Calculated properties

Formula; Space group; System; Functional; Remark; Surface energy [J/m²]
YCuSTe; P21/c; (010) surface, 7.4 Å film; r²SCAN; -; 0.8
Ba2TaS2Se2(100) slab; I4/mmm; 4.8-Å-thick slab; PET-MAD-S 1.6 (machine-learned potential); -; 0.5
BaYBi(100) slab; I4/mmm; 4.9-Å-thick slab; PBEsol; -; 0.7
NiAl4(110) slab; I4/mmm; 3.9-Å-thick slab; PBEsol; -; 1.5
Nb5W2(100) slab; I4/mmm; 4.8-Å-thick slab; optPBE-vdW; doubtful: it includes the strain energy of another functional's geometry; 2.9
ZrSnO4; C2/c; (001) surface, 7.6 Å film; SevenNet-0 (machine-learned potential); -; 1.0
MgAu2AgAl2(10-10) slab; P-3m1; 3.9-Å-thick slab; r²SCAN; -; 1.2
WSi2C3(100) slab; I-4m2; 4.7-Å-thick slab; PET-OMat-S (machine-learned potential); -; 1.9
CeOsSi3; I4mm; (100) surface, 6.2 Å film; PBEsol; -; 1.7
BiTeS2O(101) slab; P4/nmm; 11.3-Å-thick slab; LDA; doubtful: it includes the strain energy of another functional's geometry; 0.7
indium tantalate (InTaO4); C2/m; (001) slab, 6.6-Å-thick slab; vdW-DF-cx; doubtful: it includes the strain energy of another functional's geometry; 1.3
PbTe2(001) slab; Pnnm; 11.8-Å-thick slab; SCAN; doubtful: it includes the strain energy of another functional's geometry; 0.3
ordered Mg0.25Zn0.75Se0.75Te0.25(11-20) slab; R3m; 8.2-Å-thick slab; r2SCAN+D3(BJ)-ATM+SOC; doubtful: it includes the strain energy of another functional's geometry; 0.5
Pt3Ni(110) slab; Pmmm; 8.8-Å-thick slab; r²SCAN; -; 1.7
Mg3Rh2Zn4(100) slab; C2/m; 12.5-Å-thick slab; BLYP; doubtful: it includes the strain energy of another functional's geometry; 1.1
Ti2VMo2(0001) slab; R-3m; 18.0-Å-thick slab; r2SCAN+SOC; doubtful: it includes the strain energy of another functional's geometry; 2.5
B19 WIr(110) slab; -; 10.5-Å-thick slab; PET-MAD-S 1.6 (machine-learned potential); -; 3.4
Mg4PtSi2(11-20) slab; R-3m; 4.4-Å-thick slab; HISS; doubtful: it includes the strain energy of another functional's geometry; 0.9
B2NP; Pmc21; (110) surface, 12.5 Å film; r²SCAN; -; 0.4
Ba2Fe2OSe2F2(100) slab; I4/mmm; 8.2-Å-thick slab; CHGNet 0.3.0 (machine-learned potential); -; 0.4
RuCu5(100) slab; C2/m; 7.7-Å-thick slab; optB88-vdW; doubtful: it includes the strain energy of another functional's geometry; 1.7
AuAg2(100) slab; Immm; 5.7-Å-thick slab; WC; doubtful: it includes the strain energy of another functional's geometry; 1.2
ScIrAl2(001) slab; Cmcm; 7.0-Å-thick slab; TM; doubtful: it includes the strain energy of another functional's geometry; 1.9
IrCo2Al4(0001) slab; R-3m; 19.4-Å-thick slab; PET-OMat-S (machine-learned potential); -; 1.6